- 4H-silicon carbide, pair made of a vanadium atom occupying a Si lattice site and a Sc atom occupying a Si lattice site, kk configuration on Si sites, total magnetic moment 0 μ_B for q = 0 and 1 μ_B for q = -1, metastable configuration for q = 0: r2SCAN + one-dimensional multiphonon theory with HSE06 coupling (remark: other routes probably dominate; such values missed their lab check badly, and real capture can be far faster) electron capture cross section by direct multiphonon emission at 300 K for the defect in charge state 0 9.8e-19 cm², direct multiphonon hole capture cross-section at 300 K, charge state -1 1.3e-20 cm²